We ran r2SCAN on the (21-31) twin boundary in hcp Os and found that its closest Os-Os approach is 2.39 angstrom.